Computed values

compound; symmetry; case; functional; mean atomic volume [A^3/atom]
trigonal Ga₂Au₃; P3̄m1; -; r2SCAN-L; 19
orthorhombic ordered HgSe₀.₆Te₀.₄; Imm2; -; Stillinger-Weber (force field); 30
rhombohedral TaLaMg₂O₆; R3̄; -; DFT-PBEsol; 13
trigonal Cd₂Pb₄Se₅Te; P3̄m1; -; DFT (LDA); 26
monoclinic ordered GaSe₀.₂₅S₀.₇₅; C2/m; C2/m chemical order, 44% hetero-pairs; MACE-MPA-0+D3(BJ) (machine-learned potential); 23
rhombohedral AlGdH₆; R3̄m; -; DFT-r2SCAN; 9
rhombohedral NiFe₃Nb₂; R3̄m; parallel spin configuration; mBEEF; 13
orthorhombic In₄Cu₂AsPSe₄; C222; -; PET-OMAD-S (machine-learned potential); 25